Simulation summary

- monoclinic Ga2PtRh3 in P2/m, neutral Ga_Pt, supercell of 24 atoms: PBEsol+DMFT largest lasting moment of a d shell in the paramagnet 0.088 μB, largest instantaneous moment of a d shell 1.213 μB
- tetragonal Co2LaP2 in P4/nmm, (1 0 0) face, 4.0 Å thick film: SOGGA calculated band gap 0.00 eV; vs experiment: bulk Co2LaP2 (I4/mmm): band gap 0 eV (a metal, no gap)
- filled Re3B-type NPV3: PET-MAD-S 1.6 (machine-learned potential) volume 11.0 Å³/atom
- orthorhombic Al3Pt in Pnma, (0 1 0) face, 11.5 Å thick film: HSE06 (remark: doubtful: it includes the strain energy of another functional's geometry) surface energy 1.56 J/m2
- tetragonal AlCoFe4 in P4/mmm, neutral V_Fe (14-fold site), supercell of 24 atoms: r2SCAN mean outward shift of the defect site's first shell of neighbours -0.035 Å, largest shift of a host atom 0.091 Å
- orthorhombic Co8Nb3Ta in Imm2: PBEsol volume 12.2 Å³/atom
- tetragonal AgCd2InS4 in I-42m, Al_In, 1 of 5 replaced: TM (remark: doubtful: it includes the strain energy of another functional's geometry) substitution energy -1.29 eV
- BaW2O6 in C2/m: r2SCAN lattice constant a 5.085 Å, lattice constant b 8.892 Å, lattice constant c 6.053 Å
- monoclinic Sc2Te in C2/m, (1 0 0) face, 22.5 Å thick film: HSE06 density of states within about 0.2 eV of the Fermi level 0.515 states/eV per atom
- Ta3Nb2W5 in P2/m, (110) surface, 7.1 Å film: HSE06 calculated band gap 0.00 eV
- CuPt-ordered AsGa2P, (11-20) face, 5.9 Å thick film: PBEsol ionization energy 5.18 eV
- tetragonal BeHg3S4 in I-42m: N12 calculated smallest direct gap 0.699 eV